Simulation summary

BaMnF6 (R-3) by r2SCAN+U → calculated direct band gap 3.97 eV
UI2Br2 (C2/c) by r2SCAN+rVV10 shifted to the HSE06 gap → refractive index at 589 nm in a direction 30° from the a axis 2.19, refractive index along the b axis at 589 nm 2.41, refractive index at 29° from [001] at a wavelength of 589 nm 2.52
tetragonal CuSnSb2 (I-42d) by r2SCAN+rVV10 → formation energy per atom 0.1 eV/atom
hexagonal CaAuIn (P-62m) by DFT (r2SCAN) → per-atom electron population of the occupied Au(5d) states 9.7, occupied Au 5d band center relative to the Fermi level -4.95 eV, per-atom electron population of the occupied In(5s) states 1.5, occupied In 5s band center relative to the Fermi level -5.48 eV, per-atom electron population of the occupied In(5p) states 2.6, occupied In 5p band center relative to the Fermi level -2.55 eV
rhombohedral Ca2Cu2Zn15 (R-3m) by DFT (r2SCAN) → ρλ figure of merit along the worst transport axis 17.6 ×10⁻¹⁶ Ω m²
trigonal Sc2Pd3In (P-3m1) by DFT (r2SCAN) → C11 193 GPa, C12 95.9 GPa, C13 91.7 GPa, C33 201 GPa, C44 31.9 GPa, C14 13.8 GPa
orthorhombic Hf2Zn3Al (Fmmm) by DFT (r2SCAN) → calculated SOC-corrected band gap 0.00 eV
orthorhombic Ba3In2OsO9 (Immm) by DFT (r2SCAN) → avg. Bader vol. (Ba) 22.3 Å³, avg. Bader vol. (In) 11.0 Å³, avg. Bader vol. (Os) 9.9 Å³, avg. Bader vol. (O) 13.0 Å³
monoclinic Rh3Pt4Zn2 (C2/m) by DFT (r2SCAN) → calculated band gap 0.0 eV
orthorhombic LaCoGa4 (Cmcm) by DFT (r2SCAN) → magnitude of e²qQ/h at the Co site 13.1 MHz, highest zero-field quadrupole resonance frequency of the Co nuclei 2.66 MHz
monoclinic NaMgPSO3·9H2O (P21) by r2SCAN+rVV10 → electron effective mass along [010] 0.47 mₑ, me* (4° from [100]) 0.49 mₑ, electron effective mass at 4° from the normal to the ab plane 0.51 mₑ
AgPt2O6 (P-31m) by DFT (r2SCAN) → C11 261 GPa, C12 128 GPa, C13 81.4 GPa, C33 118 GPa, C44 16.2 GPa, C15 -18.6 GPa